Simulation summary

According to rev-vdW-DF2, CH3CH2OH(ads) → CH3CH2O(ads) + H(ads) on Mo(110) at a (CH3)3CN precoverage of 2.9 nm⁻² (1.75 nm² surface supercell) has an O-H bond length in the transition state (breaking bond) of 1.17 Å, a magnitude of the TS imaginary frequency with the slab atoms held fixed of 1093 cm-1, a q_ads(TS), net Bader charge of -0.34 e and a ΔE_ZPE‡ for the forward reaction of -0.15 eV.
According to rev-vdW-DF2, the reaction MoO(OH)Br2* → MoO2Br2* + H* on Mo/Si-terminated tetragonal MoSi2(110) has an O-H bond length in the transition state (breaking bond) of 1.46 Å, a magnitude of the TS imaginary frequency with the slab atoms held fixed of 1079 cm-1, a q_ads(TS), net Bader charge of -1.30 e and a ΔE_ZPE‡ for the forward reaction of -0.18 eV.